We ran DFT (r2SCAN) on CaZnN (P4/nmm) and found that its formation energy is -0.60 eV per atom.
When Mo₄Pd₃Au (P4mm) is calculated with DFT (PBEsol), the formation energy is -0.03 eV per atom.
When CsHf₃B₉ (P6/mmm) is calculated with DFT (r2SCAN), the formation energy is -0.54 eV per atom.
When 1T-TaSe₂ is calculated with r2SCAN+D4, the formation energy is -0.92 eV per atom.
When Ni₃As₂ (Pnma) is calculated with DFT (PBEsol), the formation energy is -0.23 eV per atom.
We ran r2SCAN+U on CuNiVO4 (P4122) and found that its formation energy is -1.65 eV per atom.
When CuTi₃₂N₁₆ (P4̄m2) (nonmagnetic calculation) is calculated with DFT (r2SCAN), the formation energy is -1.36 eV per atom.
When SrOsAl4 (Pmma) is calculated with DFT (r2SCAN), the formation energy is -0.39 eV per atom.